Computed values

r2SCAN ΔSCF on r2SCAN+rVV10 geometries run on bare anatase TiO2(101), surface Ti atom (bonded to 5 O, and to I of the adsorbate; 0.8 Å below the adsorbate-free surface's top heavy atom; one of 3 alike) beside intact adsorbed HfI4, coverage 0.86 per nm² (remark: its lab check passed, but had no case like this; less sure, as electrons probably drifted into a level that the hole pulls down; less sure for a transition metal in a compound) finished: XPS chemical shift of Ti 2p3/2 from the substrate component = -0.47 eV, ΔBE_final(Ti 2p3/2) vs. substrate peak = -0.38 eV
r2SCAN ΔSCF on r2SCAN+rVV10 geometries run on clean C54 TiSi2(001) surface, surface Ti atom (bonded to 8 Si, and to Br of the adsorbate; 0.1 Å above the adsorbate-free surface's top heavy atom; one of 2 alike) beside reacted SiBr4 (split into Br2Si (on Si and Ti) and 2 × Br (on Ti)), adsorbed at an areal density of 0.64/nm² (remark: its lab check passed, but had no case like this; the thin slab distorts; the surface is metastable, as it has a lower form; other products may be lower) finished: XPS chemical shift of Ti 2p3/2 from the substrate component = 0.79 eV, Ti 2p3/2 core-level shift excluding final-state screening, relative to the same line of the substrate = 1.04 eV, ΔBE_final(Ti 2p3/2) vs. substrate peak = -0.25 eV
RPBE ΔSCF on r2SCAN+rVV10 geometries run on clean (111) surface of iridium, Ti atom (in C4H12N2Ti; bonded to 2 N, and to 3 Ir of the surface) of the adsorbed product of the step Ti(NMe2)3* → Ti(NMe2)2* + NMe2* (earlier: Ti(NMe2)4 dissociates at its bond to NMe2), adsorbed at an areal density of 0.98/nm² (remark: not checked against measurements; the product may have lower forms; less sure for a transition metal in a compound) finished: core-level Ti 2p3/2 binding-energy shift (relative to Ti bonded to 4 N in gaseous Ti(NMe2)4, after adding the adsorbate-free surface's work function) = -0.50 eV
RPBE ΔSCF on r2SCAN+rVV10 geometries run on clean TiN(100) slab, surface Ti atom (bonded to 5 N, and to F of the adsorbate; 0.1 Å below the adsorbate-free surface's top heavy atom) beside intact adsorbed CF3, adsorbed at an areal density of 0.86/nm² (remark: its lab check passed, but had no case like this) finished: XPS chemical shift of Ti 2p3/2 from the substrate component = 0.21 eV
RPBE ΔSCF on r2SCAN+rVV10 geometries run on bare (010) surface of NiSi (space group Pnma, b < a and b < c), Ti atom (bonded to 4 I, and to 3 Si and 4 Ni of the surface) of intact adsorbed TiI4, adsorbed at an areal density of 0.89/nm² (remark: not checked against measurements; the thin slab distorts; the surface is metastable, as it has a lower form; partly dissociated, with a bond stretched by over 18%; at best metastable, as a reacted form is lower; less sure for a transition metal in a compound) finished: core-level Ti 2p3/2 binding-energy shift (relative to Ti bonded to 4 I in gaseous titanium tetraiodide, after adding the adsorbate-free surface's work function) = -3.78 eV
r2SCAN ΔSCF on r2SCAN+rVV10 geometries run on fluorinated m-HfO2(001) with 7.6 bridging F/nm², Ti atom (bonded to 4 Cl, and to O of the surface) of intact adsorbed TiCl4, adsorbed at an areal density of 0.95/nm² (remark: not checked against measurements; one of several forms of this termination; the surface is metastable, as it has a lower form; less sure, as electrons probably drifted into a level that the hole pulls down; less sure for a transition metal in a compound) finished: Ti 2p3/2 core-level shift with respect to Ti bound to 4 Cl atoms in gaseous TiCl4 = -0.97 eV, final-state term of ΔBE(Ti 2p3/2) vs. gas-phase TiCl4 (reference Ti bonded to 4 Cl) = -1.30 eV
r2SCAN ΔSCF on r2SCAN+rVV10 geometries run on hydroxylated SnO2(110) surface of rutile carrying 4.7 terminal plus 4.7 bridging OH per nm², Ti atom (in Cl3Ti; bonded to 3 Cl, and to 2 O of the surface) of the adsorbed product of the step O-H* + TiCl4 → O-TiCl3* + HCl, adsorbed at an areal density of 0.78/nm² (remark: not checked against measurements; the product may have lower forms; less sure for a transition metal in a compound) finished: Ti 2p3/2 core-level shift with respect to Ti bound to 4 Cl atoms in gaseous TiCl4 = -2.15 eV, Ti 2p3/2 BE shift, initial-state part (reference: Ti bonded to 4 Cl in gas-phase TiCl4) = -1.14 eV, final-state term of ΔBE(Ti 2p3/2) vs. gas-phase TiCl4 (reference Ti bonded to 4 Cl) = -1.01 eV
r2SCAN ΔSCF on r2SCAN+rVV10 geometries run on clean GaAs(110) slab, Ti atom (in C6H18N3Ti; bonded to 3 N, and to As of the surface) of the adsorbed product of the step Ti(NMe2)4 → Ti(NMe2)3* + NMe2*, adsorbed at an areal density of 0.74/nm² (remark: not checked against measurements; the product may have lower forms; less sure, as electrons probably drifted into a level that the hole pulls down; less sure for a transition metal in a compound) finished: core-level Ti 2p3/2 binding-energy shift (relative to Ti bonded to 4 N in gaseous Ti(NMe2)4) = 0.12 eV, final-state (screening) part of the Ti 2p3/2 shift (relative to Ti bonded to 4 N in gaseous Ti(NMe2)4) = -2.30 eV
HSE06 ΔSCF on r2SCAN+rVV10 geometries run on Si0.5Ge0.5(100)-(2×1), with one H on each dimer atom, Ti atom (in Cl3Ti; bonded to 3 Cl, and to Si of the surface) of the adsorbed product of the step Si-H* + TiCl4 → Si-TiCl3* + HCl, coverage 0.82 per nm² (remark: not checked against measurements; one random arrangement of the alloy; the product may have lower forms; less sure, as electrons probably drifted into a level that the hole pulls down; less sure for a transition metal in a compound) finished: Ti 2p3/2 core-level shift with respect to Ti bound to 4 Cl atoms in gaseous TiCl4 = -4.18 eV
r2SCAN ΔSCF on r2SCAN+rVV10 geometries run on adsorbate-free Ge(100) with buckled Ge-Ge dimers in a p(2×2) arrangement, Ti atom (bonded to 4 N, and to Ge of the surface) of intact adsorbed Ti(NMe2)4, adsorbed at an areal density of 0.78/nm² (remark: not checked against measurements; less sure, as electrons probably drifted into a level that the hole pulls down; less sure for a transition metal in a compound) finished: core-level Ti 2p3/2 binding-energy shift (relative to Ti bonded to 4 N in gaseous Ti(NMe2)4) = -0.03 eV, final-state (screening) part of the Ti 2p3/2 shift (relative to Ti bonded to 4 N in gaseous Ti(NMe2)4) = -2.75 eV